Calculated properties

compound, symmetry, case, method, remark, ⟨τph-def⁻¹⟩ at 2 THz [ns⁻¹], ⟨τph-def⁻¹⟩ at 3 THz [ns⁻¹], ⟨τph-def⁻¹⟩ at 4 THz [ns⁻¹], ⟨τph-def⁻¹⟩ at 6 THz [ns⁻¹], ⟨τph-def⁻¹⟩ at 8 THz [ns⁻¹], ⟨τph-def⁻¹⟩ at 12 THz [ns⁻¹]
3C-SiC, F-43m, "Ge on C's site, charge +2, 2 unpaired electrons, no free-carrier scattering, 1e20 defects/cm³", PBEsol (partly with r2SCAN force constants) + T-matrix and Boltzmann transport, "the same calculation in r2SCAN missed its lab check on dopants that give free carriers; the defect's scattering is probably a little low; leaves out scattering by the defect's spin or reorientation; rough, as its electronic state depends on the k-points", 0.97, 10, 260, 130, 170, 150